DFT results

Q: What does MGGAC give for Be2SeTe (I-42d) (remark: doubtful)?
A: The conduction-band effective mass is 0.35 m_0.

Q: What does TASK give for GaAl5S6 (Cm) (remark: doubtful)?
A: The conduction-band effective mass is 1.02 m_0.

Q: What does r2SCAN+rVV10 give for MgPb4S2Se3 (R3m)?
A: The conduction-band effective mass is 0.25 m_0.

Q: What does r2SCAN give for Cu4ZnCdSn2S8 (C2)?
A: The conduction-band effective mass is 0.10 m_0.

Q: What does HSE06+D3 give for AlGaS3 (Cmc21) (remark: doubtful)?
A: The conduction-band effective mass is 0.44 m_0.

Task: estimate the rev-vdW-DF2 result for Sb4Sc3BiSe6Te6 (Pm).
Answer: conduction-band effective mass 0.23 m_0

Task: estimate the rVV10 result for HMnCl3 (P-1) (remark: not the ground state; doubtful).
Answer: conduction-band effective mass 2.24 m_0

Task: estimate the AM05 result for SrAl2TiO6 (C2/c).
Answer: conduction-band effective mass 4.29 m_0

Task: estimate the LDA result for a 2D sheet of SbSeCl (R-3m) (1 layer).
Answer: conduction-band effective mass 0.19 m_0

Task: estimate the r2SCAN result for a 2D sheet of W2SeTe3 (P2/m) (1 layer).
Answer: conduction-band effective mass 0.35 m_0

Task: estimate the PBEsol result for RbTlIn2I4 (P2/m) (remark: doubtful).
Answer: conduction-band effective mass 0.30 m_0

Task: estimate the r2SCAN+D3(BJ) result for InGa2Te2Se (Cm).
Answer: conduction-band effective mass 0.22 m_0